Formula & Space group & Case & Theory & Remark & Result \\
\hline
gas-phase reaction SiHCl3 → SiHCl2 + Cl & - & - & ωB97M-V//PBE0-D3(BJ) & - & bond dissociation enthalpy at 298 K 467.1 kJ/mol; Gibbs energy of reaction at 298 K and 1 bar 423 kJ/mol; Gibbs energy of reaction at 500 K and 1 bar 393 kJ/mol; Gibbs energy of reaction at 700 K and 1 bar 363 kJ/mol \\
beta-gallium oxide & - & Bi_{Ga}, charge 0, on the Ga site with 6 O at 1.94 to 2.07 Å, atom: Bi with 6 O at 2.22 to 2.37 Å, part of the defect & r2SCAN ΔSCF & such values missed their lab check, which had only other elements; the frozen core may make Bi's shifts too large & initial-state part of the Bi 4f shift (relative to Bi on Ga's site at charge +2) -2.23 eV \\
amorphous In-Ga-Zn-O (In:Ga:Zn = 3:1:2) & - & Zn atom (neighbours O at 1.95, 1.98, 1.99 and 2.48 Å; H at 1.77 Å; nearest metal Zn at 2.89 Å; 1.77 Å from the defect) at interstitial H (charge -1; as H on metal; nearest metals Zn at 1.8 Å, In at 1.9 Å, Zn at 2.5 Å, In at 2.7 Å and Ga at 3.3 Å) & r²SCAN & not checked against measurements; a learned potential made the glass; usually not the lowest form at this charge; includes a lasting rearrangement of the glass; without the cell's charged background, about 0.2 eV higher per unit of positive charge; with the core hole its sign may differ & initial-state Zn 1s binding-energy shift (relative to its element's mean in the defect-free film) 0.28 eV; initial-state Zn 1s binding-energy shift (relative to the same atom without the defect) 0.38 eV \\
atomic Al adsorbed on Ru(0001) & - & - & RPBE//rev-vdW-DF2 & the same calculation in rev-vdW-DF2 missed its lab check & formation energy (against Al(s)) -0.51 eV \\
fluorinated bixbyite Y2O3(111), with 3.1 bridging F per nm² & - & surface F atom (bonded to 2 Y; level with the surface's top heavy atom; one of 2 alike) & r2SCAN ΔSCF on r2SCAN+rVV10 geometries & its lab check passed, but had no case like this & core-level F 1s binding energy (from the vacuum level, calibrated to one measured line) 689.05 eV \\
Ta at the Σ5 (310)[001] symmetric tilt grain boundary in fcc Rh & - & substitutional at Rh site, 1.09 solute atoms/nm² & r²SCAN & - & shortest Ta-Rh distance 2.63 Å; Bader charge of the Ta solute 1.64 e; expansion normal to the boundary, relative to the clean one 0.02 Å \\
bare Mo(110) & - & H2 adsorbed on a full inhibitor layer of benzaldehyde (bound by benzaldehyde → C7H5O* + ½ H2; 2.0 per nm²), 1.54 nm² cell & transition-state theory on r2SCAN+rVV10 & this method missed its lab check on layers' densities and losses & Arrhenius activation energy of molecular desorption (250 °C) 0.29 eV; log10 of the prefactor of molecular desorption in s⁻¹ (250 °C) 15.1; log10 of the rate constant of molecular desorption in s⁻¹ (150 °C) 11.6; log10 of the rate constant of molecular desorption in s⁻¹ (250 °C) 12.3; log10 of the rate constant of molecular desorption in s⁻¹ (350 °C) 12.7; log10 of the rate constant of molecular desorption in s⁻¹ (450 °C) 13.0 \\
the aqueous cleavage of the Si-O bond of SiF3-OSiH3 (a cluster model of SiO2) by H2PO4⁻ & - & 3 further explicit waters, etchant at 1 mol/L, associative path & PBE0-D3(BJ)/SMD//B3LYP-D4 & this method missed its lab check & Gibbs energy of the reactant complex relative to the separated reactants (25 °C) 25.8 kJ/mol; Gibbs energy of the first intermediate relative to the separated reactants (adduct, 25 °C) -15.4 kJ/mol; Gibbs energy of the second transition state relative to the separated reactants (Si-O forms, 25 °C) 6.0 kJ/mol; Gibbs energy of the second intermediate relative to the separated reactants (adduct, 25 °C) -11.8 kJ/mol; Gibbs energy of the third transition state relative to the separated reactants (2 H transfers, 25 °C) 4.1 kJ/mol; Gibbs energy of the third intermediate relative to the separated reactants (adduct, 25 °C) 6.7 kJ/mol \\
substitutional Mn on the Al site at the Σ5(310)[001] symmetric tilt grain boundary of CsCl-type NiAl & - & with 3.86 solute atoms per square nanometre & PBEsol + Landauer transport & the same calculation in r2SCAN missed its lab check on pure metals' clean boundaries; what a magnetic solute adds depends strongly on the functional; may not be converged & specific resistance of one spin channel alone (spin up) 1.14 fΩ m²; specific resistance of one spin channel alone (spin down) 1.55 fΩ m² \\
ferroelectric Pca21-phase HfO2 with uncompensated V_O (1.56% of O sites) & - & (111) film at +2% biaxial strain, Hf32O63 cell, uniform polarization reversal through the tetragonal structure & HSE06 on r2SCAN+rVV10 geometries & not checked against measurements & switching barrier 64.1 meV per formula unit \\
InGaZnO4 (amorphous, low density, 5.53 g/cm³) & - & In atom (neighbours O at 2.04, 2.06, 2.15, 2.20, 2.53 and 2.59 Å; nearest metal Zn at 2.98 Å), non-defective cell, melt-quench realization 4 & r²SCAN & not checked against measurements; a learned potential made the glass & initial-state In 1s binding-energy shift (relative to its element's mean in the defect-free film) 0.14 eV \\
interstitial H near the interface of amorphous HfO2 on amorphous In2O3 & - & 0.5 Å into the amorphous HfO2 from interface 2, bonded to 1 O at charge +1, bonded to 2 In at charge -1, Fermi level at the VBM of amorphous In2O3, against H2 molecules & HISS & one site in one model; its depth differs with its charge; not checked against measurements & formation energy (charge +1) -3.43 eV; formation energy (charge -1) 4.57 eV \\
densified amorphous SiO2 network & - & one Xe atom, passing through a ring of 9 Si and 9 O at one periodic cell's bottleneck, centred 1.64 Å from the nearest atom of the undisturbed structure, closest contact 2.68 Å between Xe of the gas and O of the glass & r2SCAN on r2SCAN+rVV10 geometries & not checked against measurements; the glass is a bond-switching model & barrier to permeation (highest point of the easiest path through the glass, relative to the free gas) 4.95 eV; barrier to diffusion (highest point of the easiest path through the glass, relative to the lowest site) 3.72 eV \\
4H-SiC & P63mc & Sb on Si's site, 4H polytype, hexagonal (h) Si site, charge +1, no free-carrier scattering, 1e20 defects/cm³ & HSE06 (partly with r2SCAN force constants) + T-matrix and Boltzmann transport & the same calculation in r2SCAN missed its lab check on dopants that give free carriers; from a small supercell, whose images affect the defect strongly & mean phonon-defect scattering rate from the mass change alone (2 THz) 1.0 ns⁻¹; mean phonon-defect scattering rate from the mass change alone (3 THz) 8.2 ns⁻¹; mean phonon-defect scattering rate from the mass change alone (4 THz) 60 ns⁻¹; mean phonon-defect scattering rate from the mass change alone (6 THz) 320 ns⁻¹; mean phonon-defect scattering rate from the mass change alone (8 THz) 78 ns⁻¹; mean phonon-defect scattering rate from the mass change alone (12 THz) 66 ns⁻¹ \\
elementary step Si2H6(ads) + Cl(ads) → SiH3SiH2(ads) + HCl(ads) on the Si-terminated (111) surface of CoSi2 & - & - & harmonic transition-state theory on r2SCAN+rVV10//rev-vdW-DF2 & the same calculation in rev-vdW-DF2 missed its lab check on barriers; an adsorbed state has a lower form, perhaps behind a barrier; a lower minimum lies just before the saddle; DFT didn't follow the whole path & log10 of the forward rate constant in s⁻¹ (200 °C, per site at unit coverages) 5.0; log10 of the forward rate constant in s⁻¹ (300 °C, per site at unit coverages) 6.2; log10 of the forward rate constant in s⁻¹ (400 °C, per site at unit coverages) 7.0 \\
(2×1) Ge(100) with Cl on every dimer atom, one each & - & etch step (*Ge)2GeCl2 + Cl(g) → (*Ge)GeCl3 + *Ge• (Cl• breaking the Ge-Ge back bond; once the site has reacted with 1 Cl2), simulation cell with a 1.28 nm² cross-section parallel to the surface & r2SCAN+rVV10 & not checked against measurements; includes the strain of a crowded layer; the path was followed in a higher electronic state; without the halogen atom's spin-orbit coupling & reaction energy (from the separated reactants to the product) -2.29 eV \\
amorphous In-Ga-Zn-O (In:Ga:Zn = 10:1:1) & - & In atom (bonded to 6 O; to 5 O without the defect; 3.64 Å from the defect) at an O vacancy holding one H (charge -1; as H on metal; the missing O was bonded to 3 In; nearest metals Ga at 1.6 Å, In at 2.1 Å, In at 2.1 Å, In at 2.2 Å and In at 3.9 Å) & r²SCAN & such values missed their lab check, which had only other elements; a learned potential made the glass; it may ionize in a larger cell; metals trap two of the electrons, and in HSE06 such forms are almost never as stable as charge +1 & quadrupole coupling C_Q of ¹¹⁵In -154 MHz; field-gradient asymmetry η 0.85 \\
amorphous In-Ga-O with In:Ga = 1:1 & - & In atom (neighbours O at 2.12, 2.15, 2.18, 2.20, 2.26 and 2.34 Å; nearest metal Ga at 3.05 Å; 4.8 Å from the defect) at an O vacancy (charge +1; the missing O was bonded to 1 In and 2 Ga; nearest metals Ga at 1.7 Å, Ga at 1.8 Å, In at 2.5 Å, In at 3.5 Å and In at 3.8 Å) & r²SCAN & not checked against measurements; a learned potential made the glass; this method's Ga and In couplings were 30 to 70% too small in two measured radicals; the isotropic part lacks core polarization; this form is never the stable one in HSE06 & isotropic ¹¹⁵In hyperfine coupling 68.8 MHz; principal ¹¹⁵In hyperfine value (smallest in size) 66.8 MHz; principal ¹¹⁵In hyperfine value (middle in size) 67.4 MHz; principal ¹¹⁵In hyperfine value (largest in size) 72.2 MHz \\
Si(111) capped by a monolayer of H, one on each topmost Si & - & etch step (*Si)SiF3 + HF(g) + NH3(g) → *SiH + NH3(g) + SiF4(g) (HF breaking the last Si-Si back bond, with NH3 as the proton's relay; once the site has reacted with 2 HF), simulation cell with a 1.15 nm² cross-section parallel to the surface & rev-vdW-DF2//r2SCAN+rVV10 & not checked against measurements & co-adsorption energy of both molecules before reaction (negative if bound) -0.91 eV; reaction energy (from the separated reactants to the separated products) -1.59 eV; reaction energy (from the separated reactants to the adsorbed products, before desorption) -1.93 eV; desorption energy of both gaseous products 0.35 eV \\
Sb_6 on single-layer MoS2 & - & most stable structure located, not reacted with the substrate & GGA-PBEsol & the same calculation in r2SCAN+rVV10 missed its lab check & binding energy per atom against isolated adatoms (positive if bound) 2.18 eV; energy to detach one atom as an isolated adatom 2.77 eV; binding energy per atom against free atoms (positive if bound) 2.65 eV; energy to split into adsorbed clusters of 4 and 2 atoms 1.47 eV; energy to split into adsorbed clusters of 3 and 3 atoms 2.77 eV \\
H2S adsorbed on bare WC(0001), ending in W & - & coverage 1.14 per nm², reacted: split into S (on W) and 2 × H (on W), 2 S-H bonds opened & RPBE & the same calculation in r2SCAN+rVV10 missed its lab check; other products may be lower & reactive adsorption energy from the gas (negative if exothermic) -4.44 eV \\
Al(OEt)3 adsorbed on hydroxylated α-Al2O3(0001), with 15.3 bridging OH per nm² & - & coverage 0.73 per nm², intact & rev-vdW-DF2//r2SCAN+rVV10 & not checked against measurements; counts from the monomer, though the vapour can be largely dimers & adsorption energy (negative if bound) -2.62 eV \\
bare Ir(111) & - & surface Ir atom (bonded to 9 Ir, and to Cl and Hf of the adsorbate; 0.1 Å above the adsorbate-free surface's top heavy atom) beside intact adsorbed HfCl4, coverage 0.98 per nm² & PBEsol ΔSCF on r2SCAN+rVV10 geometries & its lab check passed, but had no case like this & core-level Ir 4f7/2 binding energy (from the Fermi level, calibrated to one measured line) 60.53 eV; core-level Ir 4f7/2 binding-energy shift (relative to the substrate's own line) -0.28 eV \\
OH-containing amorphous SiO2 (OH/Si molar ratio 1/6, cell composition Si36O75H6) & - & reaction Si-O + HCl → Si-Cl + H-O of one molecule with one Si-O bond, attack on the Si of an SiO4 unit at one 1.64 Å bond chosen for a low saddle point, leaving O shared by 2 Si with a bridging angle of 125° & transition-state theory on r2SCAN+rVV10 & not checked against measurements; the glass is a bond-switching model; the highest of 2 saddles; rough, as the saddle's unstable mode wasn't resolved; a higher saddle may lie on the way; no tunnelling or back reaction & log10 of the prefactor in s⁻¹ (including the zero-point term, 25 °C) 10.8; log10 of the rate constant in s⁻¹ (once the molecule is beside the bond, 400 °C) 3.1; log10 of the rate per bond in s⁻¹ (in equilibrium with the gas at 1 bar, 400 °C) -0.3; log10 of the prefactor in s⁻¹ (including the zero-point term, 400 °C) 11.0; log10 of the rate constant in s⁻¹ (once the molecule is beside the bond, 900 °C) 6.5; log10 of the rate per bond in s⁻¹ (in equilibrium with the gas at 1 bar, 900 °C) 2.1 \\
cluster of 2 Pt atoms on the clean β-Mo2N(001) surface & - & - & GGA-PBEsol & the same calculation in r2SCAN+rVV10 missed its lab check; reactions weren't searched for, so a lower one may exist & energy of a form that breaks surface bonds, relative to the lowest intact form -1.29 eV \\
gaseous [MoI5]2 & - & - & ωB97M(2)//PBE0-D3(BJ) & a ground state's spin is unsure & energy of the broken-symmetry singlet relative to the triplet -0.1 kJ/mol \\
bare tetragonal W2N(001), of the β-Mo2N type & - & (dimethylamino)trimethylsilane adsorbed, 1.46 nm² cell & RPBE//r2SCAN+rVV10 & not checked against measurements; its electronic state is in doubt; the slab has a lower form & molecular adsorption energy (negative if bound) 0.45 eV \\
amorphous Si3N4 with 4.3 NH2 and 4.3 NH per nm² & - & reaction N-H* + MoOF4 → N-MoOF3* + HF, 1.16 nm² cell, gas at 10 Pa & transition-state theory on HSE06-D3(BJ)//r2SCAN+rVV10 & r2SCAN+rVV10 missed its lab check on sticking probabilities; an electron probably moves on adsorption; its edge-sharing tetrahedra may be unusually reactive; one patch of a glass that a learned potential made; the slab has a lower form; with estimated vibrations & log10 of the net rate per site in s⁻¹, ignoring competing reactions (150 °C) 4.2; log10 of the net rate per site in s⁻¹, ignoring competing reactions (250 °C) 4.2; log10 of the net rate per site in s⁻¹, ignoring competing reactions (350 °C) 4.2; log10 of the net rate per site in s⁻¹, ignoring competing reactions (450 °C) 4.2 \\
the aqueous cleavage of the Ge-Si bond of GeH(SiH3)2-SiH3 (a cluster model of SiGe) by OH⁻ & - & 3 further explicit waters, etchant at 1 mol/L, direct path with no adduct & LC-ωPBE-D3(BJ)/SMD//B3LYP-D4 & this method missed its lab check; ωB97M-V's barriers for Ge and SiGe are far above those from measured etch rates & Gibbs energy barrier at 25 °C (largest rise from the reactants or any minimum reached first) 141.2 kJ/mol; log10 of the Eyring rate per bond in s⁻¹ (25 °C, 1 mol/L of etchant) -11.9 \\
clean Ti-terminated TiN(111) surface with an adsorbed Ta_6 cluster & - & most stable structure located, not reacted with the substrate & r2SCAN+rVV10 & this method missed its lab check; a larger cell may hold a lower, longer shape; the program warned about an electronic state; the slab's magnetism may be an artefact & binding energy per atom against isolated adatoms (positive if bound) 1.07 eV; energy to detach one atom as an isolated adatom 1.74 eV \\
Al & Fm-3m & free-standing 0.71 nm thick (110) film, 5 atomic layers, 300 K, current along [1-10] & r²SCAN & not checked against measurements & ballistic conductance per width 12.2 G₀/nm; ballistic conductance per cross-sectional area 1.34 ×10¹⁵ S/m²; ratio to the bulk's ballistic conductance per area 0.974; ratio to the bulk's conductivity (at the same constant relaxation time) 0.928 \\
zinc-blende GaAs & F-43m & vacancy of As next to interstitial H, charge +1, spin 1/2, about Cs symmetry, nucleus: Ga with 4 As at 2.45 to 2.47 Å, 4.09 Å from the atom with the most spin, mean of 2 alike & HSE & this charge is never the stable one; the isotropic part lacks core polarization & isotropic ⁶⁹Ga hyperfine coupling a 92.9 MHz; axial ⁶⁹Ga hyperfine coupling b (A∥ = a + 2b) 4.60 MHz \\